| crystal | symmetry | system | functional | result |
|---|---|---|---|---|
| magnesium cobalt platinum antimonide Mg2CoPtSb2 | P-4m2 | - | PBEsol+DMFT | maximum dynamically screened moment of a d shell in the paramagnetic state 0.357 Bohr magnetons; max. d-shell μ_inst 1.371 Bohr magnetons; quasiparticle mass renormalization 1.409 |
| Mg-Ru-Ga compound MgRuGa | Pmmm | (100)-plane biaxial strain: +0.8% | PBEsol+DMFT | maximum dynamically screened moment of a d shell in the paramagnetic state 0.190 Bohr magnetons; max. d-shell μ_inst 1.382 Bohr magnetons; quasiparticle mass renormalization 1.262 |
| Mn-Co-Pd compound MnCo2Pd | P4mm | - | PBEsol+DMFT | maximum dynamically screened moment of a d shell in the paramagnetic state 3.770 Bohr magnetons; max. d-shell μ_inst 3.887 Bohr magnetons |
| La2Pd2PSbO2 | P4mm | - | PBEsol+DMFT | maximum dynamically screened moment of a d shell in the paramagnetic state 0.004 Bohr magnetons; max. d-shell μ_inst 0.708 Bohr magnetons; quasiparticle mass renormalization 1.010 |
| W3Mo2C5 | P-6m2 | - | PBEsol+DMFT | maximum dynamically screened moment of a d shell in the paramagnetic state 0.017 Bohr magnetons; max. d-shell μ_inst 1.703 Bohr magnetons; quasiparticle mass renormalization 1.025 |
| fluorite-type FeSi2 | - | (111)-plane biaxial strain: -1% | PBEsol+DMFT | maximum dynamically screened moment of a d shell in the paramagnetic state 0.284 Bohr magnetons; max. d-shell μ_inst 1.595 Bohr magnetons; quasiparticle mass renormalization 1.326 |
| nickel zinc carbide Ni3ZnC | Pm-3m | - | PBEsol+DMFT | maximum dynamically screened moment of a d shell in the paramagnetic state 0.099 Bohr magnetons; max. d-shell μ_inst 1.019 Bohr magnetons; quasiparticle mass renormalization 1.326 |
| tantalum vanadium boride TaVB4 | Immm | - | PBEsol+DMFT | maximum dynamically screened moment of a d shell in the paramagnetic state 0.271 Bohr magnetons; max. d-shell μ_inst 1.817 Bohr magnetons; quasiparticle mass renormalization 1.222 |
| Ti-Co-Pb compound Ti2CoPb | F-43m | - | PBEsol+DMFT | maximum dynamically screened moment of a d shell in the paramagnetic state 1.357 Bohr magnetons; max. d-shell μ_inst 2.029 Bohr magnetons |
| D022 VPd3 | I4/mmm | +4.5% shear deformation between [100] and [001] | PBEsol+DMFT | maximum dynamically screened moment of a d shell in the paramagnetic state 1.085 Bohr magnetons; max. d-shell μ_inst 2.213 Bohr magnetons; quasiparticle mass renormalization 1.843 |
| Ba2CaRuS6 | I4/m | - | PBEsol+DMFT | maximum dynamically screened moment of a d shell in the paramagnetic state 0.093 Bohr magnetons; max. d-shell μ_inst 1.238 Bohr magnetons |
| RuSn | Pm-3m | - | PBEsol+DMFT | maximum dynamically screened moment of a d shell in the paramagnetic state 0.074 Bohr magnetons; max. d-shell μ_inst 1.431 Bohr magnetons; quasiparticle mass renormalization 1.148 |
| NiCoS2 | P-4m2 | +0.5% uniaxial strain along [100] | PBEsol+DMFT | maximum dynamically screened moment of a d shell in the paramagnetic state 0.508 Bohr magnetons; max. d-shell μ_inst 1.615 Bohr magnetons; quasiparticle mass renormalization 1.526 |
| Ti2MnRu | Fm-3m | - | PBEsol+DMFT | maximum dynamically screened moment of a d shell in the paramagnetic state 0.616 Bohr magnetons; max. d-shell μ_inst 2.043 Bohr magnetons; quasiparticle mass renormalization 1.461 |
| Mn-Ni-Ga compound MnNi3Ga2 | P-3m1 | (0001)-plane biaxial strain: +1.5% | PBEsol+DMFT | maximum dynamically screened moment of a d shell in the paramagnetic state 3.554 Bohr magnetons; max. d-shell μ_inst 3.704 Bohr magnetons |
| nickel selenide NiSe | R-3m | at the lattice parameters of NiTe | PBEsol+DMFT | maximum dynamically screened moment of a d shell in the paramagnetic state 0.128 Bohr magnetons; max. d-shell μ_inst 1.084 Bohr magnetons; quasiparticle mass renormalization 1.379 |
| Nb-Pt compound NbPt2 | I4/mmm | - | PBEsol+DMFT | maximum dynamically screened moment of a d shell in the paramagnetic state 0.106 Bohr magnetons; max. d-shell μ_inst 1.685 Bohr magnetons; quasiparticle mass renormalization 1.075 |
| Sr3VO4 | P2/c | - | PBEsol+DMFT | maximum dynamically screened moment of a d shell in the paramagnetic state 2.953 Bohr magnetons; max. d-shell μ_inst 3.015 Bohr magnetons |
| L10 NiFe | P4/mmm | +2.4% shear strain between [001] and [100] | PBEsol+DMFT | maximum dynamically screened moment of a d shell in the paramagnetic state 2.240 Bohr magnetons; max. d-shell μ_inst 2.587 Bohr magnetons |
| Zr-Ni-Al compound Zr2NiAl8 | P4/mmm | - | PBEsol+DMFT | maximum dynamically screened moment of a d shell in the paramagnetic state 0.030 Bohr magnetons; max. d-shell μ_inst 0.935 Bohr magnetons; quasiparticle mass renormalization 1.013 |
| vanadium gallium carbide V2GaC | R3m | - | PBEsol+DMFT | maximum dynamically screened moment of a d shell in the paramagnetic state 0.129 Bohr magnetons; max. d-shell μ_inst 1.792 Bohr magnetons; quasiparticle mass renormalization 1.209 |
| V-Mn-Ir-Ni compound VMnIrNi | Pmmm | [100] axis strained uniaxially by -2% | PBEsol+DMFT | maximum dynamically screened moment of a d shell in the paramagnetic state 2.205 Bohr magnetons; max. d-shell μ_inst 2.845 Bohr magnetons |
| Ta-Ru-Fe compound TaRuFe4 | F-43m | - | PBEsol+DMFT | maximum dynamically screened moment of a d shell in the paramagnetic state 1.233 Bohr magnetons; max. d-shell μ_inst 2.129 Bohr magnetons; quasiparticle mass renormalization 2.751 |
| Y-Sc-Ti compound YScTi | I4mm | at the lattice parameters of YScZr | PBEsol+DMFT | maximum dynamically screened moment of a d shell in the paramagnetic state 0.388 Bohr magnetons; max. d-shell μ_inst 1.732 Bohr magnetons; quasiparticle mass renormalization 1.142 |
| Co5Al4Ge | P4/mmm | +0.5% uniaxial strain along [001] | PBEsol+DMFT | maximum dynamically screened moment of a d shell in the paramagnetic state 0.298 Bohr magnetons; max. d-shell μ_inst 1.345 Bohr magnetons; quasiparticle mass renormalization 1.499 |
| sodium molybdenum bromide Na2MoBr6 | R-3 | - | PBEsol+DMFT | maximum dynamically screened moment of a d shell in the paramagnetic state 1.936 Bohr magnetons; max. d-shell μ_inst 2.368 Bohr magnetons; quasiparticle mass renormalization 3.330 |
| Nb-Zn compound NbZn | P4/mmm | - | PBEsol+DMFT | maximum dynamically screened moment of a d shell in the paramagnetic state 0.100 Bohr magnetons; max. d-shell μ_inst 1.763 Bohr magnetons; quasiparticle mass renormalization 1.124 |
| Fe-Ga compound Fe3Ga | Immm | [010] axis strained uniaxially by -1% | PBEsol+DMFT | maximum dynamically screened moment of a d shell in the paramagnetic state 1.753 Bohr magnetons; max. d-shell μ_inst 2.328 Bohr magnetons |
| Hf-Mo-In compound Hf2MoIn | P4/mmm | pressure: 6 GPa | PBEsol+DMFT | maximum dynamically screened moment of a d shell in the paramagnetic state 0.050 Bohr magnetons; max. d-shell μ_inst 1.674 Bohr magnetons; quasiparticle mass renormalization 1.041 |
| LuNbS4 | C2/c | - | PBEsol+DMFT | maximum dynamically screened moment of a d shell in the paramagnetic state 0.037 Bohr magnetons; max. d-shell μ_inst 1.632 Bohr magnetons |
| Hf-Co-Cu-Al compound HfCoCuAl | Pmm2 | at the lattice parameters of TiCoCuAl | PBEsol+DMFT | maximum dynamically screened moment of a d shell in the paramagnetic state 0.147 Bohr magnetons; max. d-shell μ_inst 1.397 Bohr magnetons |
| CrCo2Al | Fm-3m | +2% biaxial strain in the (001) plane, other dimensions held | PBEsol+DMFT | maximum dynamically screened moment of a d shell in the paramagnetic state 2.476 Bohr magnetons; max. d-shell μ_inst 3.005 Bohr magnetons |